Calculated properties

Q: What does rev-vdW-DF2 give for BaSrIrBiO6 [P1]?
A: The density of states N(E) averaged over approximately EF ± 0.4 eV is 0.485 states/eV per atom, the spin polarization around the Fermi energy is -30.74 % and the largest on-site spin moment is 0.902 Bohr magnetons.

Task: estimate the DFT (r2SCAN) result for substitutional Ni on the Cr site in Mo2CrMn3 [R-3m] (1-in-4 replacement).
Answer: density of states N(E) averaged over approximately EF ± 0.4 eV 1.193 states/eV per atom

Task: estimate the DFT-PBEsol result for ZrTiCoGe [Pmc21].
Answer: density of states N(E) averaged over approximately EF ± 0.4 eV 0.906 states/eV per atom

Task: estimate the HSEsol result for a neutral missing Au atom in Sr2AuIn3 [Cm] (periodic cell with 24 atoms).
Answer: density of states N(E) averaged over approximately EF ± 0.4 eV 0.391 states/eV per atom

Task: estimate the r2SCAN+SOC result for substitutional Y on the Ca site (site 1 of 2) in ordered CaIn0.5Ga0.5N [P4mm] (1-in-8 replacement) (remark: doubtful).
Answer: density of states N(E) averaged over approximately EF ± 0.4 eV 0.100 states/eV per atom

Q: What does DFT (r2SCAN) give for MnPd8 [I4/mmm]?
A: The density of states N(E) averaged over approximately EF ± 0.4 eV is 0.984 states/eV per atom, the spin polarization around the Fermi energy is -7.03 % and the largest on-site spin moment is 4.111 Bohr magnetons.

Q: What does MGGAC give for neutral antisite Al on the Hf sublattice (site 4 of 5) in Hf12ZrAl3 [P4/mmm] (periodic cell with 32 atoms)?
A: The density of states N(E) averaged over approximately EF ± 0.4 eV is 0.900 states/eV per atom.

Task: estimate the DFT (r2SCAN) result for substitutional B on the Te site in NiAs-type scandium monotelluride (dopant: B, 12.5%).
Answer: density of states N(E) averaged over approximately EF ± 0.4 eV 0.553 states/eV per atom

Q: What does hybrid DFT (HSE06) give for substitutional P on the O site (next to 2 Ru and 1 W) in RuWO5 [Amm2] (1-in-20 replacement)?
A: The density of states N(E) averaged over approximately EF ± 0.4 eV is 0.142 states/eV per atom.

Task: estimate the DFT (r2SCAN) result for W substituting for Ta in Zr2TaRh [P4/mmm] (1 in 8).
Answer: density of states N(E) averaged over approximately EF ± 0.4 eV 0.783 states/eV per atom

Q: What does r2SCAN+SOC give for neutral antisite Zr on the Al sublattice in ZrAgAl [P31m] (periodic cell with 27 atoms)?
A: The density of states N(E) averaged over approximately EF ± 0.4 eV is 0.677 states/eV per atom.

Task: estimate the optB88-vdW result for Sr3CaAl8 [P3m1].
Answer: density of states N(E) averaged over approximately EF ± 0.4 eV 0.484 states/eV per atom

Q: What does GAM give for CaAu10Ag2 [P-1] (remark: doubtful)?
A: The density of states N(E) averaged over approximately EF ± 0.4 eV is 0.255 states/eV per atom.

Q: What does WC give for BaPtGaSn2 [I4mm]?
A: The density of states N(E) averaged over approximately EF ± 0.4 eV is 0.379 states/eV per atom.

Task: estimate the rMS-RPBEl result for a neutral missing Sc atom in ScPd2Pb [Fm-3m] (periodic cell with 32 atoms).
Answer: density of states N(E) averaged over approximately EF ± 0.4 eV 0.492 states/eV per atom

Task: estimate the DFT (r2SCAN) result for substitutional Na on the Zr site (14-fold site) in Zr6RuBi2 [P31m] (1-in-18 replacement).
Answer: density of states N(E) averaged over approximately EF ± 0.4 eV 0.767 states/eV per atom

Q: What does DFT (r2SCAN) give for substitutional Ru on the Fe site in Fe2PtPdSi2 [P4mm] (1-in-8 replacement)?
A: The density of states N(E) averaged over approximately EF ± 0.4 eV is 0.467 states/eV per atom, the spin polarization around the Fermi energy is -59.78 %, the total spin moment per cell is 15.63 Bohr magnetons and the largest on-site spin moment is 2.501 Bohr magnetons.

Q: What does DFT (r2SCAN) give for Ta substituting for Zr (next to 4 Hf, 4 Zn and 4 Zr) in HfZr4Zn3 [P4/mmm] (1 in 16) (remark: doubtful: the cell may not be fully relaxed)?
A: The density of states N(E) averaged over approximately EF ± 0.4 eV is 0.771 states/eV per atom.

Task: estimate the DFT (r2SCAN) result for substitutional Bi on the Ge site in LaZrGe [I4/mmm] (1-in-10 replacement).
Answer: density of states N(E) averaged over approximately EF ± 0.4 eV 1.183 states/eV per atom

Task: estimate the r2SCAN+SOC result for AgCu5P [P4/mmm].
Answer: density of states N(E) averaged over approximately EF ± 0.4 eV 0.327 states/eV per atom

Q: What does DFT (r2SCAN) give for Nb3ZnMgIn [I4/mmm]?
A: The density of states N(E) averaged over approximately EF ± 0.4 eV is 0.445 states/eV per atom and the enthalpy of mixing ΔH_mix from the P4/mmm end members Nb3ZnIn2 and Nb3ZnMg2 is -79.65 meV atom⁻¹.

Q: What does DFT-PBEsol give for substitutional Sc on the Nb site in ordered Ta0.75Nb0.25W [Pmmm] (1-in-4 replacement)?
A: The density of states N(E) averaged over approximately EF ± 0.4 eV is 0.802 states/eV per atom.

Task: estimate the OFR2 result for substitutional N on the C site in HfZrC [P3m1] (1-in-9 replacement).
Answer: density of states N(E) averaged over approximately EF ± 0.4 eV 0.752 states/eV per atom

Task: estimate the rVV10 result for substitutional Hf on the Zr site (site 2 of 2) in ordered ZrW0.5Mo0.5S4 [Pm] (1-in-8 replacement).
Answer: density of states N(E) averaged over approximately EF ± 0.4 eV 0.598 states/eV per atom

Q: What does DFT (r2SCAN) give for substitutional Ca on the In site (6-fold site) in Ni2In3 [P-3m1] (1-in-18 replacement)?
A: The density of states N(E) averaged over approximately EF ± 0.4 eV is 0.338 states/eV per atom.

Task: estimate the DFT (r2SCAN) result for TiPt2SSe5 [P3m1].
Answer: density of states N(E) averaged over approximately EF ± 0.4 eV 0.186 states/eV per atom

Task: estimate the DFT (r2SCAN) result for O substituting for N (site 3 of 4) in HfTi5N6 [P4/mmm] (1 in 24).
Answer: density of states N(E) averaged over approximately EF ± 0.4 eV 0.405 states/eV per atom

Task: estimate the HSE06+D3(BJ) result for a neutral missing Se atom (site 4 of 4) in TaPt3Se8 [P-3m1] (periodic cell with 36 atoms) (remark: doubtful: the cells may differ in a second way, such as a distortion that only some of them made, so their differences needn't come from the stated change).
Answer: density of states N(E) averaged over approximately EF ± 0.4 eV 0.134 states/eV per atom

Q: What does DFT (r2SCAN) give for substitutional Ga on the Sn site in Zr5AgSn3 [P6_3/mcm] (dopant: Ga, 16.7%)?
A: The density of states N(E) averaged over approximately EF ± 0.4 eV is 0.670 states/eV per atom.

Task: estimate the DFT (r2SCAN) result for a neutral V-on-Ga antisite (site 1 of 2) in V12Ga3Sn [Pmmm] (32-atom cell).
Answer: density of states N(E) averaged over approximately EF ± 0.4 eV 1.218 states/eV per atom

Q: What does r2SCAN+SOC give for Ag substituting for Zr in AlB2-type ZrB2 [P6/mmm] (1 in 8)?
A: The density of states N(E) averaged over approximately EF ± 0.4 eV is 0.153 states/eV per atom.

Q: What does optB88-vdW give for TaNiPt [Pmmn]?
A: The density of states N(E) averaged over approximately EF ± 0.4 eV is 0.634 states/eV per atom.